When the reaction O-H* + MoCl5 → O-MoCl4* + HCl at a full inhibitor layer of butylphosphonic acid (bound by BuPO3H2 + OH* → PC4H10O3* + H2O; 3.4 per nm²), less one molecule per cell, on a-SiO2 (4.1 OH/nm²) (surface cell area 1.45 nm²) is calculated with rev-vdW-DF2//r²SCAN+rVV10 (remark: not checked against measurements; from a constrained structure, not a true saddle; one patch of a glass that a learned potential made; the slab has a lower form), the TS energy relative to separated reactants is 0.48 eV, the energy barrier with respect to the adsorbed state is 2.01 eV and the shift of the transition-state energy by the inhibitor, inhibited less uninhibited surface, each at its best site is 0.79 eV.